Simulation summary

Formula & Symmetry & Theory & Volume per atom [Å³/atom] \\
\hline
InAl2Sb3 & Imm2 & DFT-r2SCAN & 31 \\